Calculated properties

## RuCr8 (110) surface (I4/mmm), d_slab = 6.0 Å
GGA-PBEsol results
remark: doubtful
work function: 4.98 eV

## PtPdGe (100) surface (P4/nmm), d_slab = 9.6 Å
r2SCAN meta-GGA results
surface energy: 1.35 J/m²

## trirutile Bi2MgO6, Li at the Bi position (Li_Bi), 1 in every 8 substituted
r2SCAN meta-GGA results
net spin moment of the cell: 4 μB
largest spin moment on one atom: 0.764 μB

## 2H-MoSe2 (P63/mmc), Zr substituting for Mo, 1 in 8
MS0 results
remark: doubtful: it includes the strain energy of another functional's geometry
substitution energy: -0.58 eV

## CuAsO4 (I41md)
SevenNet-l3i5+D3(BJ) (machine-learned potential) results
energy of formation: -0.84 eV per atom

## L10 AlMn
r2SCAN meta-GGA results
lattice constant a: 2.721 Å
lattice constant c: 3.624 Å
expt.: a = 2.77, c = 3.54 Å (τ, tetragonally distorted CsCl type)

## Sn2Cd2AsP3 (Fmm2)
r2SCAN meta-GGA results
density: 5.002 g/cm³
mean distance to the nearest neighbour: 2.556 Å
lattice constant a: 8.282 Å
lattice constant b: 8.333 Å
lattice constant c: 12.12 Å
mean distance from As to its 4 nearest neighbours: 2.630 Å

## SrRhBi (P21/m), (010) surface, 11.3 Å film
optB88-vdW results
remark: doubtful: it includes the strain energy of another functional's geometry
surface energy: 0.99 J/m²